- SrCa₂O₃ (space group No. 164), 3 GPa: r2SCAN cell volume per atom 14 Å^3/atom